- Sr2CuP2O8 (C2/m): HISS (remark: not the ground state) net magnetic moment 0.08 μB per atom
- FeGeOS (No. 19): LDA net magnetic moment 0.30 μB per atom
- O3-NaTiS2 (R-3m), (11-20) surface, 13.9 Å film: HISS work function 3.83 eV
- SrHgAs₂O₇ (No. 2), sulfur atom occupying an oxygen lattice site (site 3 of 7), S doping level: 3.57%: r2SCAN0+SOC calculated widest gap near the Fermi level 3.739 eV, calculated gap between filled and empty levels 3.739 eV
- Hf₄Pd (No. 139), (110) surface, 4.5 Å thick film: r²SCAN mean distance to the nearest neighbour 2.756 Å, distance between the film's outermost nuclei 2.132 Å, shortest distance between two atoms 2.657 Å
- ordered W₀.₅Mo₀.₅SSe, chlorine atom occupying a sulfur lattice site (next to 2 Mo and 1 W) in a sheet, 1-in-12 replacement: vdW-DF-cx (remark: doubtful) work function 3.89 eV
- Pb₆SSe₅ (No. 12): LDA (remark: doubtful: the gap is so narrow that the bands may be inverted) mean electron effective mass 0.11 electron masses
- ScCuGa₂ (No. 123), tungsten atom occupying a scandium lattice site, 1-in-8 replacement: r2SCAN+SOC (remark: doubtful: it includes the strain energy of another functional's geometry) substitution energy 1.82 eV